formula, space group, case, method, remark, result, experiment
Sn2PbSi, "R3m, No. 160", -, r²SCAN, -, density 6.004 g/cm³; mean nearest-neighbour distance 2.687 angstrom; length of lattice vector a 4.521 angstrom; length of lattice vector c 22.16 angstrom; mean bond length between the Pb site and its 4 nearest neighbours 2.786 angstrom, -
Cr3Si, "Fm-3m, No. 225", +3% biaxial strain parallel to (110), GGA-PBEsol, doubtful, density 6.528 g/cm³; mean nearest-neighbour distance 2.433 angstrom; shortest Cr nearest-neighbour distance 2.429 angstrom; maximum distance from Cr to its first-shell neighbors 2.528 angstrom; out-of-plane strain ε⊥ for the (110) orientation -2.169 %, "unstrained Cr3Si (cubic, Pm-3n): density = 6.4 g/cm³ (298 K)"
Ca2InGe, "Fmmm, No. 69", -, GGA-PBE, -, density 4.266 g/cm³; mean nearest-neighbour distance 3.084 angstrom; length of lattice vector a 8.634 angstrom; cell parameter along the b axis 9.732 angstrom; length of lattice vector c 9.916 angstrom; mean bond length between the In site and its 10 nearest neighbours 3.236 angstrom, -
MnGa, "Pm-3m, No. 221", -, GGA-PBE, -, density 8.001 g/cm³; mean nearest-neighbour distance 2.561 angstrom; length of lattice vector a 2.958 angstrom; mean bond length between the Mn site and its 8 nearest neighbours 2.561 angstrom, -